Simulation summary

When vanadium interstitial migration in rutile tin dioxide in P4_2/mnm, #136 (path: the lowest for long-range travel along one line, charge +4) is calculated with HSE06 (remark: the supercell may bias an open shell's anisotropy; not checked against measurements), the minimum eigenvalue of ΔPij = Pij(saddle) − ⟨Pij(ground state)⟩, averaged over orientations, P being the elastic dipole tensor (positive for expansion) is 3.5 eV, the middle eigenvalue of ΔP = P_saddle − ⟨P_ground state⟩, with ⟨ ⟩ the average over orientations (positive for lattice expansion) is 4.6 eV and the largest principal value of the saddle-point elastic dipole tensor relative to the orientationally averaged ground-state dipole tensor (positive for lattice expansion) is 4.6 eV.

When Mn interstitial migration in theta-alumina in C2/m, #12 (path: the lowest for long-range travel along one line, charge +2) is calculated with HSE06 (remark: the supercell may bias an open shell's anisotropy; not checked against measurements), the minimum eigenvalue of ΔPij = Pij(saddle) − ⟨Pij(ground state)⟩, averaged over orientations, P being the elastic dipole tensor (positive for expansion) is -6.1 eV, the middle eigenvalue of ΔP = P_saddle − ⟨P_ground state⟩, with ⟨ ⟩ the average over orientations (positive for lattice expansion) is 1.8 eV and the largest principal value of the saddle-point elastic dipole tensor relative to the orientationally averaged ground-state dipole tensor (positive for lattice expansion) is 7.5 eV.